Calculated properties

Hf3Si [I4/mmm], (101) surface, ending in half a plane of Si over Hf by r2SCAN → tensile surface stress averaged over directions 2.4 N/m
Y3WB7 [Cmcm], (100) surface, ending in Y3WB7 over Y3WB7 by r2SCAN → tensile surface stress averaged over directions 2.5 N/m
V8Zn(101) surface [No. 139], outermost layer 3 V, subsurface V2Zn by r2SCAN → tensile surface stress averaged over directions 1.1 N/m
Ca4Ni3(CN)2C(001) surface [No. 12], outermost layer Ca, subsurface N by r2SCAN → tensile surface stress averaged over directions -0.7 N/m
Pr5Ni6In11(110) surface [No. 65], outermost layer a half-occupied layer of In, subsurface Pr and Ni by r2SCAN → tensile surface stress averaged over directions 1.4 N/m
Ti2MnGa(101) surface [No. 123], outermost layer a half-occupied layer of Mn, subsurface Ti by r2SCAN → tensile surface stress averaged over directions 1.8 N/m
SrMg4Au(001) surface [No. 51], outermost layer Sr, subsurface 2 Mg by r2SCAN → tensile surface stress averaged over directions 0.4 N/m
BiCuO2(001) surface [No. 11], outermost layer O, subsurface Bi by r2SCAN+rVV10 → tensile surface stress averaged over directions 0.3 N/m
CrNb2Se4(100) surface [No. 12], outermost layer a half-occupied layer of Cr, subsurface Se by r2SCAN → tensile surface stress averaged over directions 0.1 N/m
Pd6Te(10-11) surface [No. 166], outermost layer a half-occupied layer of Te, subsurface Pd by r2SCAN → tensile surface stress averaged over directions 1.7 N/m
RhPtIn4(001) surface [No. 123], outermost layer a half-occupied layer of Pt, subsurface 2 In by r2SCAN → tensile surface stress averaged over directions 0.2 N/m
low-temperature monoclinic BaBiO3 [P21/c], (111) surface, ending in 2 O over 2 O and O by r2SCAN → tensile surface stress averaged over directions 0.0 N/m